We ran r2SCAN on ScTiNi₄Al₂ (space group Amm2) and found that its mean atomic volume is 13.7 Å3/atom.